DFT results

formula; symmetry; functional; remark; result
monoclinic lithium indium zirconium selenide LiInZrSe₃; P2₁/m, no. 11; r2SCAN+rVV10; -; mh* (harmonic average over directions) 0.472 m0
rhombohedral WNb intermetallic; R3, no. 146; DFT (r2SCAN); -; cell volume per atom 17.2 Å3/atom
rhombohedral Pb₂SeTe; R-3m, no. 166; DFT (r2SCAN); without LO-TO splitting; ω_max(Γ) 124 cm⁻¹
tetragonal RuRh₄Al₅ intermetallic; P4/m, no. 83; DFT (r2SCAN); -; room-temperature resistivity 3.1 μΩ·cm
monoclinic W₂GeSi₃; C2, no. 5; MACE-MPA-0 (machine-learned potential); -; B0 291 GPa
cubic NiPtAl₂ intermetallic; Fm-3m, no. 225; rSCAN; -; ΔHf -0.86 eV/atom
orthorhombic SiSeS; I2₁2₁2₁, no. 24; PET-OMAD-S (machine-learned potential); -; "transverse acoustic velocity vT in polycrystalline form 2.364 km s⁻¹; θD from elastic constants 271.0 K"
tetragonal AgInGeTe₄; I-4, no. 82; PET-OMat-S (machine-learned potential); -; "second-order elastic constant C44 15.70 GPa; maximum zone-centre vibrational frequency of the computational cell 216.4 cm⁻¹; νH 0.287; polycrystalline P-wave velocity 2.549 km s⁻¹; transverse acoustic velocity vT in polycrystalline form 1.392 km s⁻¹; θD from elastic constants 140.4 K"